bond scission of adsorbed CH3CO that gives CH3C* and O* on iridium (211); harmonic transition-state theory on rev-vdW-DF2 (remark: this method missed its lab check on barriers); log10(k_f/s⁻¹) at 200 °C: -0.7; log10(k_f/s⁻¹) at 300 °C: 1.5; log10(k_f/s⁻¹) at 400 °C: 3.1; log10 of the reverse reaction rate per site in s⁻¹ at unit coverages and 300 °C: -1.0
reaction RuO(dmpd)* → Ru(dmpd)* + O* on Ru(10-15), dmpd: 2,4-dimethylpentadienyl; harmonic transition-state theory on RPBE//rev-vdW-DF2 (remark: the barrier may be too low, as DFT didn't follow the whole path); log10(k_f/s⁻¹) at 200 °C: 8.2; log10(k_f/s⁻¹) at 300 °C: 9.0; log10(k_f/s⁻¹) at 400 °C: 9.5; log10 of the reverse reaction rate per site in s⁻¹ at unit coverages and 300 °C: 3.1
the reaction CCCC* → CCC* + C* on Mo(321); harmonic transition-state theory on RPBE//rev-vdW-DF2 (remark: the saddle has no imaginary mode on a rigid slab); log10(k_f/s⁻¹) at 200 °C: 1.6; log10(k_f/s⁻¹) at 300 °C: 3.6; log10(k_f/s⁻¹) at 400 °C: 5.0; log10 of the reverse reaction rate per site in s⁻¹ at unit coverages and 300 °C: 1.4
reaction Rh(acac)(CO)2* + H* → Rh(CO)2* + Hacac* on Rh(211), Hacac: acetylacetone (enol), acac: acetylacetonate; harmonic transition-state theory on optB88-vdW//rev-vdW-DF2 (remark: the same calculation in rev-vdW-DF2 missed its lab check on barriers); log10 of the forward rate constant in site⁻¹ s⁻¹ at 200 °C and unit coverages: 4.5; log10 of the forward rate constant in site⁻¹ s⁻¹ at 300 °C and unit coverages: 6.0; log10 of the forward rate constant in site⁻¹ s⁻¹ at 400 °C and unit coverages: 7.1; log10 of the reverse reaction rate per site in s⁻¹ at unit coverages and 300 °C: 8.3
reaction Ti(N(CH3)2)Cl2* → TiCl2* + N(CH3)2* on Si/Ti-terminated C54-TiSi2(131) (axes a < b < c); harmonic transition-state theory on r2SCAN+rVV10//rev-vdW-DF2 (remark: the same calculation in rev-vdW-DF2 missed its lab check on barriers); log10(k_f/s⁻¹) at 200 °C: -1.8; log10(k_f/s⁻¹) at 300 °C: 0.6; log10(k_f/s⁻¹) at 400 °C: 2.2; log10 of the reverse reaction rate per site in s⁻¹ at unit coverages and 300 °C: 2.6
the reaction Ta(NH3)Br3* → Ta(NH3)Br2* + Br* on N-terminated ε-TaN(10-11); harmonic transition-state theory on r2SCAN+rVV10//rev-vdW-DF2 (remark: the same calculation in rev-vdW-DF2 missed its lab check on barriers); log10(k_f/s⁻¹) at 200 °C: 11.0; log10(k_f/s⁻¹) at 300 °C: 11.4; log10(k_f/s⁻¹) at 400 °C: 11.6; log10 of the reverse reaction rate per site in s⁻¹ at unit coverages and 300 °C: 6.4
reaction MoCl* → Mo* + Cl* on Mo/N-terminated β-Mo2N(001); harmonic transition-state theory on r2SCAN+rVV10//rev-vdW-DF2 (remark: the same calculation in rev-vdW-DF2 missed its lab check on barriers); log10(k_f/s⁻¹) at 200 °C: 6.5; log10(k_f/s⁻¹) at 300 °C: 7.5; log10(k_f/s⁻¹) at 400 °C: 8.2; log10 of the reverse reaction rate per site in s⁻¹ at unit coverages and 300 °C: 12.2